r2SCAN run on GdLi3As2 in P-3m1, (0001)-oriented surface finished: E_surf = 0.59 J/m^2
r²SCAN+rVV10 run on tetragonal WSi2 in I4/mmm, (001) surface finished: E_surf = 2.97 J/m^2
r2SCAN run on HgGd2S4 in Fd-3m, (100)-oriented surface finished: E_surf = 0.52 J/m^2
r2SCAN run on PdPrSb in P63/mmc, (11-24)-oriented surface finished: E_surf = 0.96 J/m^2
r²SCAN+U run on Ni4MgO8 in R-3m, (01-12)-oriented surface (remark: may be polar) finished: E_surf = 1.18 J/m^2
r2SCAN run on Ga9Pd2Ca3 in Immm, (130)-oriented surface finished: E_surf = 1.04 J/m^2
r2SCAN run on Cu5Mg in F-43m, (111)-oriented surface finished: E_surf = 1.40 J/m^2
r2SCAN run on Ga6Co5Fe in Immm, (110)-oriented surface finished: E_surf = 1.66 J/m^2
r²SCAN+rVV10 run on SnBeAg2Te4 in I-4, (114)-oriented surface (remark: perhaps lowered by a distortion) finished: E_surf = 0.48 J/m^2
r2SCAN run on LaLi4P2 in R-3m, (10-11)-oriented surface finished: E_surf = 0.72 J/m^2
r2SCAN run on Hf3Co8Ga in R3m, (10-11) surface finished: E_surf = 2.33 J/m^2
r2SCAN run on W3Nb5 in P4/mmm, (110)-oriented surface finished: E_surf = 2.68 J/m^2
r2SCAN run on In5As3S3 in Pmm2, (100) surface finished: E_surf = 0.49 J/m^2
r2SCAN run on Hf15TaC8N8 in P1, (001) surface finished: E_surf = 2.46 J/m^2
r2SCAN run on Ru2Si in Pnma, (001)-oriented surface finished: E_surf = 2.47 J/m^2
r2SCAN run on WC-type MoP, (20-21)-oriented surface finished: E_surf = 2.26 J/m^2